* Cu2SnO2Te (Imm2): r²SCAN formation enthalpy -0.41 eV atom⁻¹
* tetragonal W-Co-Al compound WCo<sub>4</sub>Al<sub>5</sub> (P4/mmm): r²SCAN+SOC max. atomic spin moment m<sub>s</sub> 0.602 μ_B, magnitude of the largest atomic orbital magnetic moment 0.012 μ_B